{"compound": "CdMgSe2", "space_group": "R3m, rhombohedral", "method": "PBE", "volume per atom [Å³/atom]": 28.2}
{"compound": "CaLi2Si2O6", "space_group": "R-3, rhombohedral", "method": "LDA", "computed minimum direct energy gap [eV]": 3.451}
{"compound": "Mn7NaO7F", "space_group": "P3m1, trigonal", "system": "+0.8% [0001] uniaxial strain", "method": "PBE", "remark": "not the ground state", "average strain perpendicular to the loading direction [%]": -0.272}
{"compound": "Ta2SbAsO10", "space_group": "Pm", "system": "at 10 GPa", "method": "r2SCAN+D3(BJ)-ATM", "computed minimum direct energy gap [eV]": 1.107}